First-principles data

We ran LAK on r²SCAN geometries on an O atom (bonded to 3 In and 1 Ga; 2.63 Å from the defect) at interstitial H (charge -1; as H on metal; nearest metals Ga at 1.6 Å, Ga at 2.6 Å, In at 2.7 Å, Zn at 2.9 Å and Ga at 3.0 Å) in amorphous InGaZnO₄ (remark: such values missed their lab check; a learned potential made the glass; usually not the lowest form at this charge) and found that its ¹⁷O quadrupolar coupling constant C_Q is -2.26 MHz. When an O atom (bonded to 1 In and 2 Ga at 1.82 to 2.15 Å) in a-InGaZnO (In:Ga:Zn = 2:2:1) (defect-free, quenched sample 5) is calculated with LAK on r²SCAN geometries (remark: such values missed their lab check; a learned potential made the glass), the ¹⁷O quadrupolar coupling constant C_Q is 5.04 MHz. When an O atom (bonded to 3 In and 1 Zn; to 3 In without the defect; 2.53 Å from the defect) at interstitial H (charge -1; as H on metal; nearest metals In at 2.0 Å, In at 2.1 Å, In at 2.3 Å, Zn at 2.8 Å and Ga at 3.4 Å) in a-InGaZnO (In:Ga:Zn = 5:1:3) is calculated with HSE06 on r²SCAN geometries (remark: such values missed their lab check; a learned potential made the glass; usually not the lowest form at this charge; the sign means little, as η is near 1), the ¹⁷O quadrupolar coupling constant C_Q is 3.56 MHz. We ran HSE06 on r²SCAN geometries on an O atom (bonded to 2 In and 2 Zn; 3.01 Å from the defect) at an O vacancy holding one H (charge -1; as H on metal; the missing O was bonded to 1 In, 1 Ga and 1 Zn; nearest metals Ga at 1.8 Å, Zn at 2.0 Å, In at 2.5 Å, Zn at 3.0 Å and Zn at 3.3 Å) in a-InGaZnO (In:Ga:Zn = 2:1:2) (remark: such values missed their lab check; a learned potential made the glass; it may ionize in a larger cell; metals trap two of the electrons, and in HSE06 such forms are almost never as stable as charge +1; includes a lasting rearrangement of the glass; the sign means little, as η is near 1) and found that its ¹⁷O quadrupolar coupling constant C_Q is 1.60 MHz. When an O atom (neighbours Ga at 1.84 Å (which has 3 O), Zn at 1.90 Å (4 O), In at 2.08 Å (5 O); 2.02 Å from the defect) at an O vacancy holding one H (charge +1; as H on metal; the missing O was bonded to 2 In and 2 Ga; nearest metals Ga at 1.8 Å, Ga at 2.1 Å, In at 2.5 Å, In at 2.5 Å and Zn at 3.2 Å) in a-InGaZnO (In:Ga:Zn = 4:2:3) is calculated with r²SCAN (remark: such values missed their lab check; a learned potential made the glass), the ¹⁷O quadrupolar coupling constant C_Q is 5.53 MHz and the asymmetry ηQ of the quadrupole coupling tensor is 0.22.